We ran r²SCAN on Ca2CoNbO6 (P21/c) and found that its ρ is 4.96 g/cm^3, its energy relative to competing phases is 20 meV atom⁻¹ and its atomisation energy per atom is 5.99 eV per atom.
We ran r²SCAN on tetragonal Rb2Mn2OSe2 (I4/mmm, No. 139) and found that its ρ is 4.66 g/cm^3, its energy relative to competing phases is 123 meV atom⁻¹ and its atomisation energy per atom is 3.61 eV per atom.
When orthorhombic RbCrON (I212121, No. 24) is calculated with r²SCAN, the ρ is 4.18 g/cm^3, the atomisation energy per atom is 4.20 eV per atom and the density of states at the Fermi level is 0.10 per eV per atom.
When tetragonal ordered Hf0.5Zr0.5Ir3 (P4/mmm, No. 123) is calculated with r²SCAN, the ρ is 19.19 g/cm^3, the energy relative to competing phases is 1 meV atom⁻¹, the atomisation energy per atom is 7.67 eV per atom and the density of states at the Fermi level is 0.66 per eV per atom.
When orthorhombic Li2HgSI2 (Cmc21, No. 36) is calculated with r2SCAN+rVV10, the ρ is 4.72 g/cm^3, the energy relative to competing phases is -5 meV atom⁻¹ and the atomisation energy per atom is 2.66 eV per atom.
We ran GGA-PBE on V2ZnC (P63/mmc) and found that its ρ is 6.19 g/cm^3, its energy relative to competing phases is -14 meV atom⁻¹, its atomisation energy per atom is 5.32 eV per atom and its density of states at the Fermi level is 0.52 per eV per atom.
We ran r²SCAN on Heusler LiNi2Sn and found that its ρ is 7.69 g/cm^3, its energy relative to competing phases is 13 meV atom⁻¹, its atomisation energy per atom is 3.76 eV per atom and its density of states at the Fermi level is 0.57 per eV per atom.
Measurements on BaS3 (P-421m) find a density of 3.94 g/cm³ (single crystal, X-ray density, X-ray diffraction). We ran r2SCAN+rVV10 on BaS3 (P-421m) and found that its ρ is 3.95 g/cm^3, its energy relative to competing phases is -53 meV atom⁻¹ and its atomisation energy per atom is 4.18 eV per atom.
When rhombohedral Er3Rh5Zn2 (R-3m, No. 166) is calculated with r²SCAN, the ρ is 11.40 g/cm^3, the energy relative to competing phases is 34 meV atom⁻¹ and the density of states at the Fermi level is 0.22 per eV per atom.
We ran r²SCAN on orthorhombic AgInSeS (I212121, No. 24) and found that its ρ is 5.28 g/cm^3, its energy relative to competing phases is 2 meV atom⁻¹ and its atomisation energy per atom is 3.24 eV per atom.
When orthorhombic W2CoNiSi2 (Ama2, No. 40) (no spin) is calculated with r²SCAN, the ρ is 12.43 g/cm^3, the atomisation energy per atom is 6.17 eV per atom and the density of states at the Fermi level is 0.755 per eV per atom.
When cubic ordered Cs0.5K0.5TlF3 (F-43m, No. 216) (no spin) is calculated with r²SCAN, the ρ is 5.37 g/cm^3 and the atomisation energy per atom is 3.48 eV per atom.
When YPtSi (Pnma) is calculated with GGA-PBEsol, the ρ is 9.50 g/cm^3 and the density of states at the Fermi level is 0.44 per eV per atom.
When RbSc2Cl6 (Fd-3m) is calculated with r²SCAN, the ρ is 2.22 g/cm^3, the atomisation energy per atom is 4.11 eV per atom and the density of states at the Fermi level is 0.28 per eV per atom.
We ran r²SCAN on monoclinic CoCrVO5 (C2/c, No. 15) and found that its ρ is 4.42 g/cm^3 and its atomisation energy per atom is 5.48 eV per atom.
We ran r²SCAN on ScZr4NbAl2 (I4/mmm) and found that its ρ is 5.70 g/cm^3, its energy relative to competing phases is 49 meV atom⁻¹, its atomisation energy per atom is 5.31 eV per atom and its density of states at the Fermi level is 0.82 per eV per atom.
We ran r²SCAN on Ba3Ru2As2F4 (I4/mmm) and found that its ρ is 6.26 g/cm^3, its energy relative to competing phases is -4 meV atom⁻¹, its atomisation energy per atom is 5.20 eV per atom and its density of states at the Fermi level is 0.12 per eV per atom.
When K2MnTiS4 (C2) is calculated with GGA-PBE, the ρ is 2.27 g/cm^3, the energy relative to competing phases is 3 meV atom⁻¹ and the atomisation energy per atom is 4.09 eV per atom.
We ran r²SCAN on cubic CrRu2Be (Fm-3m, No. 225) and found that its ρ is 9.30 g/cm^3, its atomisation energy per atom is 5.08 eV per atom and its density of states at the Fermi level is 0.36 per eV per atom.
We ran r2SCAN+rVV10 on rhombohedral Mg5As3H (R3m, No. 160) and found that its ρ is 2.48 g/cm^3 and its atomisation energy per atom is 2.75 eV per atom.
We ran r²SCAN on tetragonal KIr2B2 (I4/mmm, No. 139) and found that its ρ is 8.12 g/cm^3, its atomisation energy per atom is 5.83 eV per atom and its density of states at the Fermi level is 0.238 per eV per atom.
We ran GGA-PBE on cubic Ba2FeUO6 (Fm-3m, No. 225) and found that its ρ is 7.34 g/cm^3, its energy relative to competing phases is 50 meV atom⁻¹, its atomisation energy per atom is 6.05 eV per atom and its density of states at the Fermi level is 0.83 per eV per atom.
Measurements on CoB (Pnma) find a density of 7.25 g/cm³ (291 K). When orthorhombic cobalt monoboride (CoB) (Cmcm, No. 63) is calculated with r²SCAN, the ρ is 7.59 g/cm^3, the atomisation energy per atom is 5.73 eV per atom and the density of states at the Fermi level is 0.313 per eV per atom.
We ran r2SCAN+D3 on EuTeS3 (P21/m) and found that its ρ is 4.95 g/cm^3, its energy relative to competing phases is 86 meV atom⁻¹ and its density of states at the Fermi level is 0.53 per eV per atom.
When orthorhombic Hf2Mn4Si3 (Amm2, No. 38) is calculated with r²SCAN, the ρ is 8.22 g/cm^3, the atomisation energy per atom is 4.93 eV per atom and the density of states at the Fermi level is 0.428 per eV per atom.
When tetragonal LiNi3O4 (I4/mmm, No. 139) is calculated with r²SCAN, the ρ is 5.97 g/cm^3, the energy relative to competing phases is 33 meV atom⁻¹, the atomisation energy per atom is 4.69 eV per atom and the density of states at the Fermi level is 0.14 per eV per atom.
When tetragonal PtBe2 (I4/mmm, No. 139) is calculated with r²SCAN, the ρ is 11.33 g/cm^3, the energy relative to competing phases is 121 meV atom⁻¹, the atomisation energy per atom is 4.96 eV per atom and the density of states at the Fermi level is 0.42 per eV per atom.
When cubic InZrF6 (Fm-3m, No. 225) is calculated with r²SCAN, the ρ is 3.29 g/cm^3 and the atomisation energy per atom is 4.97 eV per atom.
We ran r²SCAN on monoclinic CrVS4 (C2/m, No. 12) and found that its ρ is 2.94 g/cm^3, its energy relative to competing phases is 105 meV atom⁻¹ and its atomisation energy per atom is 4.19 eV per atom.
We ran GGA-PBE on rhombohedral CsAl2F7 (R-3m, No. 166) and found that its ρ is 1.52 g/cm^3, its energy relative to competing phases is 95 meV atom⁻¹ and its atomisation energy per atom is 4.89 eV per atom.
When trigonal RbNa5Se3 (P-3m1, No. 164) is calculated with r²SCAN, the ρ is 2.81 g/cm^3, the energy relative to competing phases is 42 meV atom⁻¹ and the atomisation energy per atom is 2.76 eV per atom.
We ran r²SCAN on monoclinic Pd2PbBi (Cm, No. 8) and found that its ρ is 12.33 g/cm^3, its energy relative to competing phases is 15 meV atom⁻¹, its atomisation energy per atom is 3.60 eV per atom and its density of states at the Fermi level is 0.34 per eV per atom.